Computed values

| Crystal | Case | Method | Remark | Shortest S-Ti bond length between adsorbate and surface [angstrom] |
|---|---|---|---|---|
| EtSH adsorbed on bare TiN(111), ending in Ti | coverage 1.08 per nm², intact | rev-vdW-DF2 | at best metastable, as a reacted form is lower in r2SCAN+rVV10 | 2.44 |